First-principles data

## reaction AlH3(N(CH3)3)* → AlH3* + N(CH3)3* on Mo(110) precovered with 10.7 F per nm², lateral cell area: 1.12 nm²
r2SCAN+rVV10//rev-vdW-DF2 results
remark: the same calculation in rev-vdW-DF2 missed its lab check on clean surfaces' barriers; the layer has a lower arrangement that the search missed; the barrier may be too high, as the path starts above the reactants' lowest state; the layer rearranges into a higher form than its reference, and a lower one may exist; only an estimate, as no saddle converged
transition-state energy relative to the gas-phase reactant: -1.73 eV

## the reaction N2H4* → NH2NH* + H* on Ru(0001) precovered with 5.9 NH per nm², 1.02 nm² cell
optB88-vdW//rev-vdW-DF2 results
remark: the same calculation in rev-vdW-DF2 missed its lab check on clean surfaces' barriers; any barrier to entering the layer is left out
transition-state energy relative to the gas-phase reactant: -0.49 eV

## reaction Rh(acac)(CO)2* → Rh(CH3C(O)CHC(CH2)O)(CO)2* + H* on Rh(111) precovered with 23.5 B per nm², 1.57 nm² cell, acac: acetylacetonate
r2SCAN+rVV10//rev-vdW-DF2 results
remark: the same calculation in rev-vdW-DF2 missed its lab check on clean surfaces' barriers; the layer has a lower arrangement that the search missed; the barrier may be too high, as the path starts above the reactants' lowest state; the surface itself rearranges; the search may have missed a lower arrangement of the layer; the slab's lower magnetic state isn't used
transition-state energy relative to the gas-phase reactant: -1.62 eV
transition-state energy relative to that on the clean surface, both referenced to the gas phase: 2.00 eV

## reaction Ir(EtCp)(chd)* → Ir(cyclo[CH2CHCHCHCHCH])(EtCp)* + H* on Ir(111), chd: 1,3-cyclohexadiene
RPBE//rev-vdW-DF2 results
transition-state energy relative to the gas-phase reactant: 0.61 eV